DFT results

## unmodified MgO (100) surface, ordered monolayer of the amine C18H39N (R-NH2 → RNH2*, R = octadecyl), packing density 3.25 molecules/nm², 2 per supercell
rev-vdW-DF2 results
remark: this kind of calculation missed its lab check; such tilts were far too large
average angle between the molecular tails and the surface normal: 55.5 °

## monoclinic ZrO2:Al (P21/c), 12.5% cation-site substitution, compensating V_O on 3.12% of the O sites, dopants clustered on neighbouring sites, Zr28Al4O62 supercell, zero stress
r²SCAN+rVV10 results
remark: not checked against measurements
average high-frequency dielectric constant ε_∞: 4.65

## 4H-SiC (P63mc) with Cd on 6.25% of the C sites (3.0×10²¹ cm⁻³), periodic array of neutral dopants, site beside 4 Si (hexagonal), at the undoped r2SCAN lattice, site symmetry 3m, no spin-orbit coupling
LAK on r²SCAN geometries results
remark: not checked against measurements; the structure may be peculiar to so small a cell; another form is close in energy, and other methods may prefer it; the conduction band edge is ill-defined
doping-induced energy shift of the fourth-lowest CBM-derived level: 0.427 eV
spectral weight fraction of the fourth-lowest component of the split conduction band edge: 18 %

## monoclinic HfO2 (P21/c), Sn on Hf's site next to interstitial N, charge +2, spin 1/2, about C1 symmetry, nucleus: N with 2 O at 1.34 to 1.37 Å and 4 Hf at 2.38 to 2.94 Å, part of the defect and with the most spin
r²SCAN on HSE06 geometries results
e²Qq/h (¹⁴N): 5.18 MHz
spin-up minus spin-down electron count in the atom's Voronoi cell: 0.652 electrons

## a regular Al-O bond near the interface of orthorhombic HfO2(100) on amorphous Al2O3, 1.1 Å into the amorphous Al2O3 from interface 1, total charge 0, reaction: Al-O + H2 → Al-H + H-O
DFT-HSE06 results
remark: one path at one site in one model; an end point may not be fully relaxed; may include a change elsewhere in the stack; not checked against measurements
ΔE‡ (forward): 0.62 eV
activation energy of the reverse reaction: 0.50 eV
ΔE_rxn: 0.12 eV

## Mo (Im-3m), randomly placed Ge atoms on Mo sites, 6.0 per 100 lattice sites
DFT-PBEsol results
closest Ge···Ge contact: 2.81 angstrom
shortest Ge–Mo distance: 2.64 angstrom
closest Mo···Mo contact: 2.63 angstrom

## a rearranged form of amorphous SiO2 with free OH, after adsorbing 1.4 HCl per nm², 1.45 nm² cell
r²SCAN+rVV10 results
remark: a rebuilt layer, which a real surface needn't reach; one patch of a glass that a learned potential made
HOMO level of the slab's upper half relative to vacuum: -8.24 eV
E_CBM − E_vac for the slab's top half: -1.84 eV

## GaAs (gallium monoarsenide), complex formed by selenium replacing arsenic and hydrogen at an interstitial site (Se_As–H_i), charge +1, spin 1/2, about C3v symmetry, nucleus: As with 4 Ga at 2.42 to 2.45 Å, 4.61 Å from the atom with the most spin, mean of 3 alike
DD-PBE0 on HSE06 geometries results
remark: this charge is never the stable one
⁷⁵As nuclear quadrupole coupling constant: -10.0 MHz
spin-up minus spin-down electron count in the atom's Voronoi cell: 0.036 electrons

## fluorinated bixbyite In2O3(111), with 10.1 F per nm², etch step *InF3 + *O + HF(g) + HF(g) → *InF3-F + *O-H + HF(g) (HF splitting its H-F bond over InF3 and O, with a second HF as the proton's relay), at a site with one In that starts bonded to O at 2.09, O at 2.17, O at 2.29, F at 2.11, F at 2.16 and F at 2.24 Å, 1.78 nm² cell
r²SCAN+rVV10 results
remark: a surface atom is also pulled from its site; the surface has many forms, and lower ones may exist
length of the new indium–fluorine bond in the reaction product: 1.98 angstrom
length of the new oxygen–hydrogen bond in the reaction product: 1.00 angstrom

## V_O in amorphous In-Sn-Zn-O (In:Sn:Zn = 4:1:1 at. ratio), site average, E_F at the conduction-band edge, referenced to ½O2
HISS results
remark: a learned potential made the glass; not checked against measurements
formation energy in charge state +2: 2.88 eV

## W (wolfram) (#229), free-standing 4.94 nm thick (110) film, thickness of 22 atomic planes
PBEsol + non-self-consistent spin-orbit coupling on rescaled r²SCAN geometries results
density of states at the Fermi level: 0.477 states/(eV atom)

## aqueous cleavage of the Si-Si bond of SiH(OSiH3)2-SiH3 (a cluster model of silicon's native oxide) by HF with H3O⁺, reactants plus 3 explicit H2O, preformed etchant complex conc. 1 M, associative mechanism
PBE0-D3(BJ)/SMD//B3LYP-D4 results
remark: this method missed its lab check
G(reactant complex) − G(separated reactants) at 25 °C: 33.6 kJ mol⁻¹
Gibbs activation energy ΔG‡ of TS1 measured from the separate reactants (2 H transfers with formation of the Si-F bond, 25 °C): 70.5 kJ mol⁻¹
free energy of the adduct intermediate relative to the isolated reactants at 25 °C: 65.9 kJ mol⁻¹
ΔG‡ measured from the separated reactants at 25 °C (TS2: Si–Si scission and H transfer): 125.0 kJ mol⁻¹
G(product complex) − G(separated reactants) at 25 °C: -85.0 kJ mol⁻¹

## pre-reactive complex for the oxidative addition reaction MoBr4 + CH3CH2I → Mo(C2H5)Br4I in the gas phase, in the S = 1 spin state
PW6B95-D3(BJ)//ωB97X-D3(BJ) results
remark: not checked against measurements
enthalpy at 298 K with respect to the infinitely separated reactants: -36.1 kJ mol⁻¹

## Al2O3(0001) (α phase, clean surface), Cl atom (bonded to Ta; Cl-Ta 2.44 Å) of intact adsorbed TaCl5, θ = 0.73 nm⁻²
PBEsol ΔSCF on r²SCAN+rVV10 geometries results
remark: not checked against measurements
Cl 2p3/2 core-level shift vs. the mean of the 5 Cl atoms bonded to Ta in gas-phase TaCl5: -3.02 eV

## a free-standing (001) film of 8 cation layers cut from polar orthorhombic (Pca21) Hf0.5Zr0.5O2, polar axis c, Hf and Zr in alternate planes, bare, faces named by its polarization as cut
one-shot HSE06 on r²SCAN+rVV10 orbitals and geometries results
remark: not checked against measurements; the film left that phase as it relaxed, and what it became depends on the search
surface excess energy per unit area relative to the parent crystal, averaged over both sides: 1.273 J m-2
E_rel (reference: bulk monoclinic P21/c): 329.4 meV per cation

## antiparallel bilayer of GaSe-type InS on SnSe2 sliding from AbC AccA to AbC BaaB stacking, stacking order: bottom → top, anions: uppercase, in-plane lattices: strained to match
DFT (LDA) results
remark: not checked against measurements
peak interlayer shear stress out of AbC AccA stacking: 341 MPa

## amorphous In-Zn oxide (In:Zn = 1:3), O atom (bonded to 4 Zn; 2.99 Å from the defect) at an O vacancy (charge +2; the missing O was bonded to 1 In and 4 Zn; nearest metals Zn at 2.0 Å, Zn at 2.1 Å, Zn at 2.3 Å, In at 2.4 Å and Zn at 3.0 Å)
DFT-r2SCAN results
remark: not checked against measurements; a learned potential made the glass; includes a lasting rearrangement of the glass; without the cell's charged background, about 0.2 eV higher per unit of positive charge; with the core hole its sign may differ
initial-state ΔBE(O 1s) vs. the O mean in the defect-free film: 0.24 eV
initial-state chemical shift of the O 1s XPS binding energy from the same atom's defect-free value: -0.16 eV

## monoclinic zirconium(IV) oxide, niobium replacing zirconium (NbZr), charge -1, spin 1, about C1 symmetry, nucleus: Nb with 7 O at 2.11 to 2.28 Å, part of the defect and with the most spin
r²SCAN on HSE06 geometries results
remark: transition-metal guests' couplings missed their lab check; much of the isotropic part may be the PAW potential's error; the PAW potential put a test molecule's isotropic part far off; the orbital term is left out, and may be large; in a test radical the isotropic part was over 25% off the all-electron value
⁹³Nb isotropic hyperfine coupling constant: -240 MHz

## 3C-carborundum, zinc replacing silicon (ZnSi), 3C polytype, charge +1, spin 3/2, about Td symmetry, nucleus: C with 4 Si at 1.89 Å, 2.95 Å from the atom with the most spin, mean of 12 alike
DFT-HSE06 results
smallest-magnitude principal component of the carbon-13 HFC tensor: 1.24 MHz
middle principal component of the carbon-13 HFC tensor (ordered by magnitude): 1.33 MHz
A(¹³C) principal value (largest in magnitude): 7.08 MHz
core contribution to A_iso(¹³C): -2.09 MHz

## O vacancy with added NH near the interface of SiO2 on the polar faces of 4H-SiC, 0.7 Å inside the amorphous SiO2 layer from interface 2, which it forms with the C face ((000-1)) of 4H-SiC
TASK results
remark: one site in one model; shallow levels aren't counted
lowest-formation-energy charge state with the Fermi level at the valence band edge of 4H-SiC: 1 e
thermodynamically stable charge state with the Fermi level at the 4H-SiC CBM: 0.00 e

## conversion of surface-bound cyclo[C(CHC)CH(O)CHCHCH] to cyclo[C(CHC)CH(O)CHCCH] by O adatoms, with OH* as co-product, on Rh(100)
rev-vdW-DF2 results
remark: this method missed its lab check
E_TS − E_IS, with the reactants adsorbed separately as the initial state: 1.38 eV

## wurtzite CdS (P63mc), interstitial Pt, in the growth that favours it most, with chemical potentials relative to the elements of -0.14 eV for Pt
r²SCAN+rVV10 with HSE06 band edges results
remark: a lower state may be missing; an unsure finite-size correction; not checked against measurements
charge-state +4 formation energy (E_F at the VB maximum): 1.14 eV
charge-state +3 formation energy (E_F at the VB maximum): 0.88 eV

## reaction SiH3OC(CH3)(CHC(CH3)(O))* → SiH2OC(CH3)(CHC(CH3)(O))* + H* on Ni/Si-terminated NiSi(010) (axes b < a < c)
rev-vdW-DF2 results
remark: this method missed its lab check; the barrier may be too low, as DFT didn't follow the whole path
apparent activation energy relative to the gas-phase reactant: -2.94 eV

## amorphous In-Ga oxide (In:Ga = 1:2), Ga atom (bonded to 4 O; 3.56 Å from the defect) at interstitial H (charge -1; as a hydroxyl; nearest metals Ga at 2.4 Å, Ga at 2.5 Å, Ga at 2.7 Å, Ga at 2.8 Å and In at 3.2 Å)
HSE06 on r²SCAN geometries results
remark: such values missed their lab check; a learned potential made the glass; it may ionize in a larger cell; metals trap two of the electrons, and in HSE06 such forms are almost never as stable as charge +1
C_Q(⁷¹Ga): -28.9 MHz